First-principles data

| Crystal | Space group | System | Functional | Volume [Å³ per atom] |
|---|---|---|---|---|
| Hf7TiO16 | P1 | no spin | r²SCAN0 | 11.2 |
| Cd5Te4Se | P3m1 | - | r²SCAN | 34.0 |
| TeS4O14 | P21/c | - | r²SCAN | 14.0 |
| Be1 V54 | #123 | NM calculation | r²SCAN | 13.2 |
| Hf2ZnN | Cmcm | - | r²SCAN | 15.0 |
| NaGe3Te4 | Cmmm | - | r²SCAN+rVV10 | 26.6 |
| Al1 Ni1 Ta4 | #124 | - | r²SCAN | 16.4 |
| Ge4 Rb3 | #71 | - | r²SCAN | 33.4 |